Computed values

1. amorphous phase of MgSiO3, reaction Mg-O + NH3 → Mg-NH2 + H-O of one molecule with one Mg-O bond, at one 1.91 Å bond picked for a low transition state, with the attacked Mg bonded to 5 O, and the leaving O to 1 Si and 2 Mg at angles of 88° and 170° to the bond, before the molecule comes: r²SCAN+rVV10 (remark: a learned potential made the glass) q_Bader(attacked Mg) 1.72 e, atoms-in-molecules (AIM) net charge of the leaving oxygen -1.64 e
2. amorphous phase of CaMgSi2O6, reaction Mg-O + NH3 → Mg-NH2 + H-O of one molecule with one Mg-O bond, at one 1.97 Å bond picked for a low product, with the attacked Mg bonded to 4 O, and the leaving O to 1 Si and 2 Mg at angles of 112° and 125° to the bond, with the molecule beside it, before it reacts: r²SCAN+rVV10 (remark: a learned potential made the glass; other bonds change too) q_Bader(attacked Mg) 1.68 e, atoms-in-molecules (AIM) net charge of the leaving oxygen -1.64 e, atoms-in-molecules (AIM) net charge of the molecule's nitrogen -1.38 e, Bader charge of the transferred hydrogen 0.45 e